First-principles data

solid compound Zn(C10H22N2)Cl2 (C10H22N2 denotes the species with SMILES CN(C)C1CCCCC1N(C)C), molecular crystal in P21/c with Z = 4 in the primitive cell, ordered approximant of a disordered structure; rev-vdW-DF2; average zinc–chlorine bond length 2.234 Å; average zinc–nitrogen bond length 2.097 Å; shortest intermolecular Cl···H distance 2.53 Å; closest intermolecular H···H contact 2.08 Å; shortest intermolecular C···H distance 2.78 Å; shortest intermolecular Zn···C distance 4.04 Å